| Crystal | Case | Functional | Remark | Result |
|---|---|---|---|---|
| a-Al2O3 with a surface OH coverage of 7.2 per nm² | Si2H6 adsorbed, 1.11 nm² periodic slab model | r²SCAN+rVV10 | includes a surface proton's move; one patch of a glass that a learned potential made; the slab has a lower form | closest Si···O contact, Si of the molecule to O of the surface 2.97 Å |
| a-Si2N2O with NH2, OH and NH surface densities of 1.7, 3.4 and 3.4 nm⁻² | SiHCl3 adsorbed, 1.18 nm² periodic slab model | r²SCAN+rVV10 | includes a surface proton's move; one patch of a glass that a learned potential made; the slab has a lower form | closest Si···O contact, Si of the molecule to O of the surface 1.70 Å; closest Cl···H contact, Cl of the molecule to H of the surface 2.01 Å; percentage elongation of the most stretched Si-Cl bond of the adsorbate 18 %; net molecular charge in the adsorbed state (Bader partitioning) 0.02 e |